crystal	space group	case	theory	remark	result
trigonal Fe3AlNi2	P3m1, trigonal	-	DFT (PBEsol)	doubtful	density of states within about 0.2 eV of the Fermi energy 0.991 states/eV per atom; spin polarisation of the electronic states near the Fermi level -11.74 %; Voigt–Reuss–Hill shear modulus 114.8 GPa; polycrystalline Young's modulus (Hill) 287.5 GPa; elastic stiffness c11 358.9 GPa; elastic stiffness c12 124.7 GPa
orthorhombic Ca2NiPtIn4	Amm2, orthorhombic	-	DFT-LDA	-	density of states within about 0.2 eV of the Fermi energy 0.424 states/eV per atom
orthorhombic Ba2SrNa	Cmmm, orthorhombic	-	OFR2	-	density of states within about 0.2 eV of the Fermi energy 1.356 states/eV per atom; mean carrier speed at the Fermi energy 2.425 10⁵ m/s
Nb2Zn	P4/nmm	-	DFT (PBEsol)	-	density of states within about 0.2 eV of the Fermi energy 0.924 states/eV per atom
orthorhombic Y3TiN4	Cmmm, orthorhombic	-	DFT (r2SCAN)	-	density of states within about 0.2 eV of the Fermi energy 0.202 states/eV per atom
ZrHfGa6	P4/mmm	-	MS2	doubtful	density of states within about 0.2 eV of the Fermi energy 0.469 states/eV per atom
trigonal ordered Sn0.5Si0.125Ge0.375	P3m1, trigonal	-	r2SCAN+D3(BJ)	-	density of states within about 0.2 eV of the Fermi energy 0.013 states/eV per atom
tetragonal Al4Pb	I4/m, tetragonal	-	DFT (r2SCAN)	-	density of states within about 0.2 eV of the Fermi energy 0.414 states/eV per atom
cubic Ag7Pt	Fm-3m, cubic	on the lattice of Rh7Pt	BEEF-vdW	-	density of states within about 0.2 eV of the Fermi energy 0.211 states/eV per atom
Ta6Nb	R-3	-	BLYP	-	density of states within about 0.2 eV of the Fermi energy 1.402 states/eV per atom
tetragonal ordered Zr0.25Hf0.75N	I4/mmm, tetragonal	-	hybrid DFT (HSE06)	-	density of states within about 0.2 eV of the Fermi energy 0.259 states/eV per atom
orthorhombic Ge7C	Amm2, orthorhombic	+0.8% biaxial strain in the (001) plane	DFT-LDA	-	density of states within about 0.2 eV of the Fermi energy 0.101 states/eV per atom; strain energy per atom 1.184 meV atom⁻¹; half-trace of the in-plane stress tensor (compression negative) 1.209 GPa
monoclinic Ag5Sn	C2, monoclinic	-1% biaxial strain in the (100) plane	DFT (r2SCAN)	-	density of states within about 0.2 eV of the Fermi energy 0.273 states/eV per atom; strain energy per atom 1.184 meV atom⁻¹; half-trace of the in-plane stress tensor (compression negative) -1.058 GPa
orthorhombic BaZnGa	Imm2, orthorhombic	on the lattice of SrZnGa	BLYP	-	density of states within about 0.2 eV of the Fermi energy 0.636 states/eV per atom
half-Heusler MgPtSb	F-43m, cubic	-	WC	-	density of states within about 0.2 eV of the Fermi energy 0.419 states/eV per atom; mean carrier speed at the Fermi energy 7.925 10⁵ m/s
tetragonal Ta3Tl	P4/mmm, tetragonal	-	GW (G₀W₀@PBEsol)	-	density of states within about 0.2 eV of the Fermi energy 0.506 states/eV per atom; mean carrier speed at the Fermi energy 4.027 10⁵ m/s
tetragonal Ta2CoRu5	I4/mmm, tetragonal	at 6 GPa	hybrid DFT (HSE06)	-	density of states within about 0.2 eV of the Fermi energy 0.830 states/eV per atom
WP2	C2/m	+3% uniaxial strain along [100], other dimensions held	hybrid DFT (HSE06)	-	density of states within about 0.2 eV of the Fermi energy 0.187 states/eV per atom; strain energy per atom 18.19 meV atom⁻¹; stress along the uniaxial loading direction (positive for tension) 12.87 GPa
cubic Fr2CsAgF6	Fm-3m, cubic	-	PBEsol+SOC	-	density of states within about 0.2 eV of the Fermi energy 0.895 states/eV per atom
rock-salt TiC	Fm-3m	-1.5% uniaxial strain along [001]	DFT-LDA	-	density of states within about 0.2 eV of the Fermi energy 0.143 states/eV per atom; strain energy per atom 3.884 meV atom⁻¹; stress along the uniaxial loading direction (positive for tension) -8.875 GPa
orthorhombic BaZnAuGa2	Imm2, orthorhombic	on the lattice of BaMgAuGa2	r2SCAN+SOC	-	density of states within about 0.2 eV of the Fermi energy 0.443 states/eV per atom
Ag5Cu3	P4/mmm	+1.5% uniaxial strain along [110], other dimensions held	DFT (PBEsol)	-	density of states within about 0.2 eV of the Fermi energy 0.278 states/eV per atom; strain energy per atom 1.745 meV atom⁻¹; stress along the uniaxial loading direction (positive for tension) 2.446 GPa
cubic LiAg2Al	Fm-3m, cubic	on the lattice of YAg2Al	WC	-	density of states within about 0.2 eV of the Fermi energy 0.320 states/eV per atom; mean carrier speed at the Fermi energy 11.09 10⁵ m/s
V6AlZn	Pm-3	-	AM05	-	density of states within about 0.2 eV of the Fermi energy 1.883 states/eV per atom
In2SnGeAs2	P1	-	DFT (r2SCAN)	-	density of states within about 0.2 eV of the Fermi energy 0.119 states/eV per atom
ZrTaFe2	P4/mmm	-	rMS-RPBEl	-	density of states within about 0.2 eV of the Fermi energy 0.627 states/eV per atom; mean carrier speed at the Fermi energy 4.042 10⁵ m/s; spin polarisation of the electronic states near the Fermi level 59.75 %; largest local magnetic moment (spin contribution) 1.090 μB
Sc6O	P-31m	at 2 GPa	SCAN+rVV10	-	density of states within about 0.2 eV of the Fermi energy 1.394 states/eV per atom
tetragonal Ca2VO4	I4/mmm, tetragonal	-	DFT (PBEsol)	-	density of states within about 0.2 eV of the Fermi energy 0.317 states/eV per atom; spin polarisation of the electronic states near the Fermi level 81.43 %; largest local magnetic moment (spin contribution) 0.581 μB
Cu4Al3	Immm	-	DFT (PBEsol)	-	density of states within about 0.2 eV of the Fermi energy 0.195 states/eV per atom
rhombohedral Ta2GaC	R-3m, rhombohedral	-	HSE03+SOC	-	density of states within about 0.2 eV of the Fermi energy 0.415 states/eV per atom; mean carrier speed at the Fermi energy 5.290 10⁵ m/s
tetragonal Pt2Cu	I4/mmm, tetragonal	-	MS2	-	density of states within about 0.2 eV of the Fermi energy 1.200 states/eV per atom; mean carrier speed at the Fermi energy 3.593 10⁵ m/s
rhombohedral ordered Si2.5Ge1.5C	R3m, rhombohedral	-	DFT (r2SCAN)	-	density of states within about 0.2 eV of the Fermi energy 0.110 states/eV per atom